With HSE, we obtain for substitutional Sb on the B site next to V_N in suspended monolayer h-BN (remark: the conduction band edge is a weakly bound state; such values missed their lab check) a (0/1+) donor level below the conduction band of 4.06 eV and a (1−/0) acceptor level below the conduction band of 1.99 eV.

Calculations on interstitial H in amorphous InGaZnO4 of low density (4.75 g/cm³) (168-atom sample no. 4) with r²SCAN (remark: a learned potential made the glass; not checked against measurements; the RPA puts such levels lower in energy) yield a +1/-1 charge-state transition level measured downward from the CBM (each charge at its preferred site, non-hydride configurations excluded at -1) of -0.66 eV and a trap depth below E_C of the (+1/-1) level, with the energetically preferred site taken for each charge of -0.50 eV.

Calculations on N on O's site in amorphous In-Ga-Zn oxide (In:Ga:Zn = 3:2:1) (mean over 3 sites with 2 In + 1 Ga + 1 Zn around the replaced O) with HSE (remark: a learned potential made the glass; not checked against measurements, and a related check on crystals missed; a single hole may be bound too weakly) yield a (1−/0) acceptor level below the conduction band of 0.97 eV and a (1−/0) acceptor level above the valence band of 1.46 eV.

Calculations on amorphous indium gallium zinc oxide (In:Ga:Zn = 1:4:1 in atomic ratio) with interstitial oxygen (at a site where it rests at charge 0 as a peroxide ion, with O bonded to Ga at 1.85 Å, and O bonded to Ga at 1.87 Å, Ga at 2.26 Å) with DD-PBE0 (remark: a learned potential made the glass; not checked against measurements, and a related check on crystals missed; one site in one model; includes a lasting rearrangement of the glass) yield a (2−/0) transition level below the conduction band of 1.91 eV and a (2−/0) transition level above the valence band of 2.05 eV.

With HSE06 (relaxed in HSE06), we obtain for self-trapped holes (a peroxide at charge +2) in amorphous In-Ga-Zn oxide (In:Ga:Zn = 2:1:1) (on atoms within a few Å of an O site at the top of the valence band, originally bonded to Zn at 1.98 Å, In at 2.15 Å, In at 2.17 Å, In at 2.32 Å) (remark: a learned potential made the glass; not checked against measurements, and a related check on crystals missed; one site in one model; a lower form of another sort isn't counted) a (1+/2+) double donor level below the conduction band of 0.53 eV, a (0/1+) donor level below the conduction band of 1.75 eV, a (1+/2+) double donor level above the valence band of 1.69 eV and a (0/1+) donor level above the valence band of 0.47 eV.

With HSE06 (relaxed in HSE06), we obtain for a substitutional nitrogen impurity (N_O) in amorphous In-Ga-Zn-O of composition In:Ga:Zn = 3:1:1 (parent site O, CN = 3: Zn (1.92 Å), In (2.06 Å), In (2.08 Å)) (remark: a learned potential made the glass; not checked against measurements, and a related check on crystals missed; one site in one model) a (0/1+) donor level below the conduction band of 0.72 eV, a (1−/0) acceptor level below the conduction band of 0.65 eV, a (1−/1+) transition level above the valence band of 1.54 eV, a (0/1+) donor level above the valence band of 1.50 eV and a (1−/0) acceptor level above the valence band of 1.58 eV.

Calculations on amorphous indium gallium zinc oxide (In:Ga:Zn = 1:3:6 in atomic ratio) with interstitial oxygen (at a site where it rests at charge 0 as a peroxide ion, with O bonded to Ga at 1.94 Å, Ga at 1.97 Å, Zn at 2.35 Å, and O bonded to Zn at 2.06 Å, Zn at 2.32 Å, Zn at 2.49 Å) with HSE06 (relaxed in HSE06) (remark: a learned potential made the glass; not checked against measurements, and a related check on crystals missed; one site in one model; a lower form of another sort isn't counted) yield a (1−/0) acceptor level below the conduction band of 1.04 eV, a (2−/1−) double acceptor level below the conduction band of 1.87 eV, a (1−/0) acceptor level above the valence band of 1.36 eV and a (2−/1−) double acceptor level above the valence band of 0.53 eV.

With r²SCAN, we obtain for the F_O defect in a-Ga-Zn-O (Ga/Zn = 1/5) (in place of an O atom that was bonded to four Zn atoms at 1.82, 2.05, 2.12 and 2.18 Å) (remark: a learned potential made the glass; not checked against measurements; one site in one model; in a larger cell the conduction band may take its electrons) a (1−/1+) transition level below the conduction band of -0.39 eV.